Calculated properties

a-InGaZnO4 at a low density of 5.24 g/cm³, O atom (bonded to 1 In, 1 Ga and 1 Zn; 3.82 Å from the defect) at interstitial H (charge -1; as a hydroxyl; nearest metals Ga at 2.3 Å, Zn at 2.6 Å, Ga at 2.7 Å, Ga at 3.0 Å and In at 3.6 Å) by HSE06 on r2SCAN geometries (remark: such values missed their lab check; a learned potential made the glass; metals trap two of the electrons, and in HSE06 such forms are almost never as stable as charge +1; the sign means little, as η is near 1) -> quadrupole coupling C_Q of ¹⁷O 4.64 MHz
amorphous phase of In-Ga-Zn-O with 2:1:1 cation stoichiometry, O atom (bonded to 2 In and 1 Ga; 2.51 Å from the defect) at an O vacancy (charge +2; the missing O was bonded to 1 In and 2 Ga; nearest metals In at 2.1 Å, Ga at 2.6 Å, Ga at 2.7 Å, Zn at 3.2 Å and In at 3.3 Å) by HSE06 on r2SCAN geometries (remark: such values missed their lab check; a learned potential made the glass; the sign means little, as η is near 1) -> quadrupole coupling C_Q of ¹⁷O 5.15 MHz
non-crystalline In-Zn oxide of metal composition In:Zn = 1:5, O atom (bonded to 1 In and 3 Zn at 1.99 to 2.16 Å), defect-free, quenched sample 1 by HSE06 on r2SCAN geometries (remark: such values missed their lab check; a learned potential made the glass) -> quadrupole coupling C_Q of ¹⁷O 4.13 MHz
amorphous phase of In-Ga-Zn-O with 1:3:6 cation stoichiometry, O atom (bonded to 4 Zn; to 3 Zn without the defect; 3.47 Å from the defect) at interstitial H (charge +1; as a hydroxyl; nearest metals Zn at 2.5 Å, Zn at 2.5 Å, In at 2.7 Å, Ga at 2.9 Å and Zn at 3.0 Å) by LAK on r2SCAN geometries (remark: such values missed their lab check; a learned potential made the glass; the structure isn't a minimum in HSE06) -> quadrupole coupling C_Q of ¹⁷O 2.18 MHz